Compound, Space group, Case, Functional, Remark, Result, measured
B1 N1, Amm2, -, HSE06, -, computed electronic band gap 1.91 eV, B1 N1 (phase not stated): band gap = 6.0 eV
P5 Sc4 Zr1, P6_3/mmc, (10-17)-oriented surface, r²SCAN, -, surface energy σ 1.45 J m-2, -
As2 S3, P6_3, -, rev-vdW-DF2, -, mass density 3.20 g/cm3, "As2 S3 (orpiment, P21/c): density = 3.53 g/cm³"
K2 O6 Sb1 Ta1, P4/mmm, -, G0W0@r2SCAN (with r2SCAN's spin-orbit coupling added), -, computed minimum direct band gap (G0W0+SOC) 3.54 eV; computed difference between the direct and fundamental band gaps (G0W0+SOC) 0.74 eV, -
In1 Li1 Sb4, F222, -, r2SCAN+rVV10, -, mass density 5.44 g/cm3; cohesive energy per atom 2.75 eV atom⁻¹, -
F6 In1 Tl1, Pmn2_1, -, r²SCAN, -, heat of formation -2.39 eV atom⁻¹, -
AlF3, P4/nmm, -, DD-r2SCANH, -, minimum direct energy gap less the fundamental gap with the dielectric-dependent hybrid DD-r²SCANH 0.00 eV, -
Mn1 O4 Ti2, Pnnm, -, r²SCAN, -, cell volume per atom 11.2 Å3/atom, -
Ga1 Li1 Pd1, P-3m1, -, r²SCAN, -, modulus of rigidity 36 GPa; E-modulus 96 GPa, -
NiAs-type FeN, -, (10-13)-oriented surface, r²SCAN, perhaps lowered by a distortion, surface energy σ 1.88 J m-2, -
Ga1 O3 Sc1, C2/m, -, DD-RSH-CAM with spin-orbit coupling, -, computed electronic band gap 6.79 eV, -
As1 Nb2 Si3, P4/nmm, -, r²SCAN, -, cell volume per atom 15.9 Å3/atom, -
As1 Cs1 Ga2 O9 Rb1 Ta1, P2_1, -, r²SCAN, -, B0 63 GPa, -
N7 Pr3 Th4, R3, -, r²SCAN, -, mass density 9.85 g/cm3; energy relative to the most stable decomposition products 5 meV/atom; DOS(EF) 0.33 per eV per atom, -
As4 Ba2 Ga1 Mn3, C222, "double counting: fixed, bands: r2scan, kelvin: 600", r2SCAN+DMFT at 600 K with a fixed double counting, -, relative resistivity variation (assumed scattering rate 1/τ → 0.1/τ) 0.00 %; DMFT-calculated S²/ρ in the PM phase at 600 K 4.3 μW/(cm K²); electronic contribution to the thermal conductivity of the paramagnetic phase at 600 K (DMFT) 1.5 W/m·K, -
In5 Sb5 Sn24, F-43m, -, r²SCAN, -, modulus of rigidity 19 GPa; E-modulus 48 GPa, -